DFT results

When tetragonal BIT is calculated with the RPA on a reaction (on r2SCAN's orbitals, with some energies from r2SCAN) (remark: from its rivals), the mean voltage with Li down to 1.5 V by the RPA is 2.19 V.
When BaBi2O4 (space group C2/m) is calculated with the RPA on a reaction (on r2SCAN's orbitals), the mean voltage with Li down to 1.5 V by the RPA is 1.86 V.
We ran the RPA on a reaction (on r2SCAN's orbitals, with some energies from r2SCAN) on inverse spinel magnesium orthostannate (space group Imma) (remark: from its rivals) and found that its mean voltage with Li down to 1.5 V by the RPA is 1.92 V.